DFT results

orthorhombic Rh₅Ta (Cmmm) by OFR2 => density of states N(E) averaged over approximately EF ± 0.2 eV 0.799 states/eV per atom
monoclinic SnIrTe₄ (P2/m) by DFT (LDA) => density of states N(E) averaged over approximately EF ± 0.2 eV 0.370 states/eV per atom
tetragonal MoLa₂O₂ (I4/mmm) by DFT (LDA) (remark: doubtful: a missing or small moment may come from starting with too little spin, or none) => density of states N(E) averaged over approximately EF ± 0.2 eV 1.463 states/eV per atom
VPtPdCu (F-43m) by SCAN+rVV10 => density of states N(E) averaged over approximately EF ± 0.2 eV 0.892 states/eV per atom, Fermi-surface average of vF 2.397 10⁵ m/s
hexagonal HfN (P6₃/mmc) by DFT-HSE06 => density of states N(E) averaged over approximately EF ± 0.2 eV 0.203 states/eV per atom
TaTi3C2Si2 (Pmm2) by DFT-PBEsol (remark: doubtful: the average over energy may be far from the value at the Fermi level itself, and can even change the other way) => density of states N(E) averaged over approximately EF ± 0.2 eV 0.553 states/eV per atom
monoclinic PdCo₄Fe₃ (Pm), under biaxial strain of +1.5% in the (001) plane by DFT (LDA) => density of states N(E) averaged over approximately EF ± 0.2 eV 0.981 states/eV per atom, spin polarization P close to the Fermi level -59.28 %, max. atomic spin moment ms 2.590 μB
orthorhombic Lu₄AsTe₃ (Cmmm) by DFT-PBEsol => density of states N(E) averaged over approximately EF ± 0.2 eV 0.368 states/eV per atom